First-principles data

Calculations on Cd₂Hg₂S₃Te (space group Cm, monoclinic) with SCAN yield an atomic volume of 28 Å³ per atom.